diamond(110)/Be interface by DFT-r2SCAN → interfacial energy 3.53 J/m²
Ni2Si on InAlP2(110) by DFT-r2SCAN → interfacial energy 1.34 J/m²
6H-SiC(0001)/YCu<sub>2</sub> interface by DFT-r2SCAN → interfacial energy 1.24 J/m²
CdZnTe<sub>2</sub>(001)/YCu<sub>5</sub> interface by DFT-r2SCAN → interfacial energy -0.17 J/m²
c-BN(110)/LaPb<sub>3</sub> interface by DFT-r2SCAN → interfacial energy 2.73 J/m²
c-BN(001)/YGa<sub>6</sub> interface by DFT-r2SCAN → interfacial energy 3.52 J/m²
3C-SiC(110)/Na interface by DFT-r2SCAN → interfacial energy 1.99 J/m²
SiGe(001)/Y<sub>2</sub>In interface by DFT-r2SCAN → interfacial energy -1.07 J/m²
AlGaN<sub>2</sub>(000-1)/CuAl interface by DFT-r2SCAN → interfacial energy 1.33 J/m²
Re on diamond(110) by DFT-r2SCAN → interfacial energy 4.17 J/m²
6H-SiC(0001)/Zr<sub>5</sub>Te<sub>4</sub> interface by DFT-r2SCAN → interfacial energy 1.76 J/m²
InGaAs<sub>2</sub>(110)/Pd<sub>2</sub>B interface by DFT-r2SCAN → interfacial energy 0.58 J/m²
BeCu on AlN(000-1) by DFT-r2SCAN → interfacial energy 1.78 J/m²
CdS(0001)/TaSi<sub>2</sub> interface by DFT-r2SCAN → interfacial energy 1.37 J/m²
PdGa on diamond(110) by DFT-r2SCAN → interfacial energy 4.55 J/m²
c-BN(001)/Cu interface by DFT-r2SCAN → interfacial energy 4.92 J/m²